With BEEF-vdW, we obtain for CoSmSb2 [P4/nmm] (remark: doubtful) an electronic density of states near the Fermi level (within about 0.4 eV) of 1.845 states/eV per atom, a spin polarisation of the electronic states near the Fermi level of 68.19 % and a maximum spin magnetic moment on a single atom of 5.421 μB.
With TASK, we obtain for SnHfS3Te [Cm] an electronic density of states near the Fermi level (within about 0.4 eV) of 0.040 states/eV per atom.
Calculations on Se substituting for S (site 1 of 3) in a sheet of FeNb2S6 (1 in 18) with MS-B86bl yield an electronic density of states near the Fermi level (within about 0.4 eV) of 0.190 states/eV per atom, a spin polarisation of the electronic states near the Fermi level of -24.76 %, a net spin magnetisation per cell of 6.867 μB and a maximum spin magnetic moment on a single atom of 2.310 μB.
With r2SCAN, we obtain for Sb substituting for Nb (Sb_Nb) (site 2 of 2) in MnNb3Se6 [P6322] (1 out of 12) an electronic density of states near the Fermi level (within about 0.4 eV) of 0.386 states/eV per atom, a net spin magnetisation per cell of 17.79 μB and a maximum spin magnetic moment on a single atom of 4.368 μB.
Calculations on Au substituting for Ta (Au_Ta) (site 1 of 2) in 6R-tantalum(IV) selenide [R3m] (1 out of 8) with optPBE-vdW yield an electronic density of states near the Fermi level (within about 0.4 eV) of 0.551 states/eV per atom.
With PBEsol, we obtain for Mo substituting for Fe in MnFe [P-6m2] (1 in 18) an electronic density of states near the Fermi level (within about 0.4 eV) of 1.195 states/eV per atom.
With LDA, we obtain for Mn substituting for Al (Mn_Al) (site 2 of 2) in D022 vanadium trialuminide [I4/mmm] (1 out of 27) an electronic density of states near the Fermi level (within about 0.4 eV) of 0.425 states/eV per atom, a spin polarisation of the electronic states near the Fermi level of 2.21 %, a net spin magnetisation per cell of 3.796 μB and a maximum spin magnetic moment on a single atom of 2.782 μB.
With HSE06, we obtain for AlV6Ge [Pm-3] an electronic density of states near the Fermi level (within about 0.4 eV) of 0.741 states/eV per atom, a spin polarisation of the electronic states near the Fermi level of -41.78 % and a maximum spin magnetic moment on a single atom of 0.373 μB.
With rev-vdW-DF2, we obtain for Si substituting for As (Si_As) (4-fold site) in RhIrLaAs2 [Cmme] (1 out of 12) an electronic density of states near the Fermi level (within about 0.4 eV) of 0.582 states/eV per atom.
With HSE06, we obtain for Mg substituting for Ti (Mg_Ti) (next to 6 Pt, 4 Ti and 2 Zn) in ZnPt2Ti3 [Pmma] (1 out of 12) an electronic density of states near the Fermi level (within about 0.4 eV) of 0.387 states/eV per atom, a spin polarisation of the electronic states near the Fermi level of 12.05 %, a net spin magnetisation per cell of 7.253 μB and a maximum spin magnetic moment on a single atom of 0.734 μB.
With BEEF-vdW, we obtain for Co substituting for Ni (Co_Ni) (site 1 of 2) in Ni3Ti [C2/m] (1 out of 27) (remark: doubtful: the average over energy may be far from the value at the Fermi level itself, and can even change the other way) an electronic density of states near the Fermi level (within about 0.4 eV) of 0.464 states/eV per atom.
With PBEsol, we obtain for a neutral Mg vacancy (5-fold site) in CaMg4Rh [Pmma] (24-atom cell) an electronic density of states near the Fermi level (within about 0.4 eV) of 0.530 states/eV per atom.